* cesium-I: LDA mean density of states in a window of roughly ±0.4 eV centred on E_F 1.183 states/eV per atom, modulus of rigidity (Hill average) 0.91 GPa, Hill-averaged Young's modulus 2.42 GPa, stiffness matrix element C11 2.86 GPa, stiffness matrix element C12 2.34 GPa, stiffness matrix element C44 1.93 GPa [experiment: shear modulus 0.647 GPa (A2 (bcc)), Young's modulus 1.75 GPa (298 K), C11 2.47 GPa (bcc, single crystal, 78 K), C12 2.06 GPa (cubic, single crystal, 78 K), C44 1.48 GPa (bcc, single crystal, 78 K)]
* YAl4N5 (yttrium aluminum nitride) [#71]: PBE (remark: doubtful: it includes the strain energy of another functional's geometry) E_form -1.08 eV/atom
* ordered Hg0.5Zn0.5S [#156], (11-20) slab, 3.9 Å thick film: LDA (remark: doubtful: it includes the strain energy of another functional's geometry) E_surf 0.46 J/m²
* ordered Ta0.5Nb0.5AsO5 [#6], neutral vacant O site (site 1 of 10), supercell size: 28 atoms: HSE06 calculated widest band gap in the vicinity of the Fermi level 3.587 eV, calculated HOMO-LUMO energy gap ΔE_HL 3.587 eV
* SrCo2As2 (strontium cobalt arsenide) [#139], neutral vacant As site, supercell size: 25 atoms: PBEsol average outward displacement of the defect's nearest neighbors -0.013 Å, greatest distance moved by any host atom 0.091 Å
* ordered Hf0.5Zr0.5O2 [#115], neutral native Zr interstitial, -0.75% biaxial strain in the (001) plane, 24-atom supercell: LDA greatest distance moved by any host atom 0.242 Å
* GeSb2Se2Te2 [R3m]: HSE06 (remark: doubtful: the step to a band edge, which was taken from another method's bands, may not hold here) calculated bandgap energy 0.66 eV
* ordered YSc1.5In1.5N4 [#25]: r2SCAN mean high-frequency relative permittivity 8.511, mean long-wavelength refractive index 2.917
* ordered In0.4Ga0.6P [#8], (010) slab, 8.0 Å thick film: PET-MAD-S 1.6 (machine-learned potential) E_surf 0.76 J/m²
* rock-salt hafnium carbide [#225]: PBE mean density of states in a window of roughly ±0.4 eV centred on E_F 0.134 states/eV per atom
* SnGe2SiO8 [Pmmn]: HSE06 calculated bandgap energy 3.76 eV
* ordered In1.5Ga0.5NAs [#6]: PET-OMat-S (machine-learned potential) mean atomic volume 20.7 Å^3/atom
* trigonal antimony triiodide, Si atom occupying a Sb lattice site, -0.5% biaxial strain in the (0001) plane, 1/8 doping: PBEsol+D3 net magnetic moment of the simulation cell (spin only) 1 μB, maximum local spin moment 0.246 μB
* ScIn3C3 (scandium indium carbide) [#187]: PBEsol E_form 0.97 eV/atom
* chalcopyrite MgSnAs2 [#122], (110) slab, 4.3 Å thick film: HSE06@PBE calculated bandgap energy 1.94 eV
* C1 N1 Ti2 [#123], B atom occupying a C lattice site, 1 out of 8: MACE-MPA-0 (machine-learned potential) substitution energy 1.21 eV
* sodium iron arsenide (NaFeAs) [#129], (100) slab, 5.8 Å thick film: WC (remark: doubtful) E_surf 1.13 J/m²
* ordered Ba0.5Sr0.5TiO3 [#8], neutral vacant Ti site (site 2 of 2), 30-atom supercell, elemental reference states: LDA (remark: doubtful: it includes the strain energy of another functional's geometry) E_form 15.45 eV
* FeCoPtNi [Pmm2]: PET-OMat-S (machine-learned potential) (remark: without LO-TO splitting) highest phonon wavenumber at q = 0 (without LO–TO splitting) 234 cm-1
* bismuth disulfide (BiS2) [#12], (001) slab, 13.2 Å thick film: TPSS (remark: doubtful: it includes the strain energy of another functional's geometry) E_surf 0.14 J/m²
* Br1 Cl5 Cs2 Sn1 [#107], (100) slab, 3.7 Å thick film: r2SCAN calculated bandgap energy 3.30 eV
* willemite-II silicon nitride [#220], O atom occupying a N lattice site, 1 out of 16: PBEsol lattice parameter along the a axis 6.473 Å, ⟨d⟩ from the doped site to its 3 NNs 1.820 Å, volume change per atom 0.738 %
* 2H-WSSe, freestanding sheet, 3L: PBE+D3(BJ) (remark: doubtful) VBM depth below vacuum 5.68 eV
* Rh-Al compound Rh2Al5 [#194], Ir atom occupying a Rh lattice site (9-fold site), 1 out of 8: PBEsol lattice parameter along the a axis 7.895 Å, c 7.830 Å, ⟨d⟩ from the doped site to its 9 NNs 2.527 Å, volume change per atom 0.410 %
* Na4PdPtAs4 [C2/m], (100) surface, 13.6 Å film: PW91 electron work function 2.16 eV
* Ta [Im-3m], Zr substituting for Ta, 12.5% Zr: PBE mean density of states in a window of roughly ±0.4 eV centred on E_F 1.420 states/eV per atom
* Li5Mg [P-6m2], (11-20) surface, 6.1 Å film: PBEsol E_surf 0.57 J/m²
* LaCuOSe [P4/nmm], (100) surface, 4.1 Å film: PBEsol electron affinity χ 2.91 eV
* zinc-blende indium antimonide [#216], neutral vacant Sb site, 32-atom supercell, In-rich conditions: r²SCAN+SOC (remark: doubtful: it includes the strain energy of another functional's geometry) E_form 2.44 eV
* Ge1 O6 Te2 [#14], (010) slab, 13.7 Å thick film: PBEsol average nearest-neighbor distance 1.892 Å, film thickness measured between the outermost atomic centers 12.69 Å, min. internuclear distance 1.800 Å
* MoNiSi [F-43m], (110) surface, 7.9 Å film: PBE E_surf 1.70 J/m²
* TiNbO4 [Cmmm], (100) surface, 10.0 Å film: PBEsol (remark: doubtful: it includes the strain energy of another functional's geometry) E_surf 0.98 J/m²